First-principles data

r2SCAN predicts that Cl on O's site next to Ge on Zr's site in monoclinic ZrO2 (P21/c) (charge -1, on the O site with 3 Zr at 2.05 to 2.16 Å) (remark: such values missed their lab check, which had only other elements) has an initial-state Zr 3d binding-energy shift from the perfect crystal (one atom 3.1 Å from the defect's centre) of -0.07 eV, an initial-state Zr 3d binding-energy shift from the perfect crystal (one atom 3.2 Å from the defect's centre) of -0.30 eV, an initial-state Zr 3d binding-energy shift from the perfect crystal (one atom 3.4 Å from the defect's centre) of -0.14 eV and an initial-state Zr 3d binding-energy shift from the perfect crystal (one atom 4.3 Å from the defect's centre) of -0.21 eV.